First-principles data

When Pt3 cluster on Pt(111) (lowest form found, unreacted with the surface) is calculated with DFT (PBEsol) (remark: the same calculation in r2SCAN+rVV10 missed its lab check; the program warned about an electronic state), the E_b = (E_slab + n E_atom − E_cluster/slab)/n is 5.41 eV.

When the reaction Si-F + HBr → Si-Br + HF of one molecule with one Si-F bond in FSG (SiOF) with 7 at.% F (modeled as Si36F8O68) (at one 1.58 Å bond picked for a low product, with the attacked Si bonded to 1 F and 3 O, and the leaving F to 1 Si) is calculated with r²SCAN+rVV10 (remark: not checked against measurements; the glass is a bond-switching model), the pre-reaction complex (PRC) formation energy from the free gas molecule and the empty glass host is -0.41 eV.

We ran rev-vdW-DF2 on the reaction SiH2N(C(CH3)(NCH(CH3)2))(CH(CH3)2)* → iPr-amd* + SiH2* on Ni/Si-terminated NiSi(010) (axes b < a < c) (iPr-amd: N,N'-diisopropylacetamidinate) and found that its length of the breaking N-Si bond in the transition state is 2.26 angstrom, its imaginary frequency of the transition state (magnitude, rigid slab) is 108 cm-1, its transition-state net Bader charge of the adsorbate is -0.72 e and its ZPE correction to E_a,fwd is -0.05 eV.

When one Rh atom on free-standing monolayer 1H-MoS2 with two neighbouring empty S columns is calculated with r²SCAN+rVV10 (remark: this method missed its lab check), the adsorption energy at the most stable site, relative to the isolated atom (positive = bound) is 4.88 eV, the E_TS − E_free atom for penetration through the sheet is -3.37 eV, the energy relative to bulk Rh at its deepest site is 0.91 eV, the energy of the penetration transition state referenced to bulk Rh is 2.41 eV, the ΔE at the most stable site, relative to an adatom on the defect-free sheet is -1.89 eV and the energy relative to an adatom on the pristine sheet at the transition state for passing through is -0.39 eV.

When an F atom (bonded to Ti of the surface) of reacted MoF6 (split into F5Mo (on O and Ti) and F (on Ti)) on clean anatase TiO2(101) (coverage 0.86 per nm²) is calculated with r²SCAN+rVV10 (remark: other products may be lower), the adsorbate–substrate bond distance d(F–Ti) is 1.78 angstrom and the Δz above the uppermost heavy atom of the adsorbate-free surface is 1.0 angstrom.

We ran HSE06//r²SCAN+rVV10 on the reaction HF(g) → HF(surface, split or whole) on hydroxylated wurtzite ZnO(0001) with 5.6 bridging OH per nm², after adsorbing 5.5 HF per nm² (1.08 nm² cell) (remark: not checked against measurements; a rebuilt layer, which a real surface needn't reach; the polar slab has an unscreened field) and found that its mean ΔE_rxn from zero up to this coverage is -1.45 eV and its average ΔE of reaction over the coverage range from 3.7 per nm² to the present coverage is -1.32 eV.

We ran r2SCAN meta-GGA on an O atom (neighbours Ga at 1.83 Å (which has 4 O), Ga at 1.83 Å (4 O), Zn at 2.05 Å (5 O)) in a-Ga-Zn-O (cation ratio Ga:Zn = 1:1) (defect-free, quenched sample 1) (remark: not checked against measurements; a learned potential made the glass) and found that its initial-state O 1s core-level binding energy shift relative to the O average in the defect-free film is -0.05 eV.

We ran transition-state theory on optB88-vdW//r²SCAN+rVV10 on AlCl3 adsorbed on bare W(110) surface (1.13 nm² cell) (remark: not checked against measurements) and found that its Arrhenius E_des for intact molecular desorption at 250 °C is 2.29 eV, its base-10 logarithm of the rate constant for desorption of the intact molecule in s⁻¹ at 150 °C is -10.8, its base-10 logarithm of the rate constant for desorption of the intact molecule in s⁻¹ at 250 °C is -5.6, its base-10 logarithm of the rate constant for desorption of the intact molecule in s⁻¹ at 350 °C is -2.1 and its base-10 logarithm of the rate constant for desorption of the intact molecule in s⁻¹ at 450 °C is 0.5.